Computed values

Within RPBE, Al diffusion along the Σ5 (001) twist grain boundary in fcc Cu (remark: the same calculation in r2SCAN missed its lab check; may depend on the cell's width) is found to have an Em(Al_Cu–V_Cu) along [-130] of 0.30 eV, an activation energy for migration of the Al interstitial or interstitialcy along [310] of 0.38 eV and an activation energy for migration of the Al interstitial or interstitialcy along [-130] of 0.38 eV.

interfacial diffusion of Al at the Cu(111)/Ru(0001) coincidence interface (13:12 interface supercell, azimuthal rotation 16.1°, misfit strain of -2.7% and -2.7% taken up by Ru) was studied in DFT (r2SCAN) (remark: this method missed its lab check; an idealized interface), where its Em(Al_Cu–V_Cu) along [-101] equals 0.87 eV, its Em(Al_Cu–V_Cu) along [1-21] equals 0.87 eV, its activation energy for migration of the Al interstitial or interstitialcy along [-101] equals 0.45 eV and its activation energy for migration of the Al interstitial or interstitialcy along [1-21] equals 0.45 eV.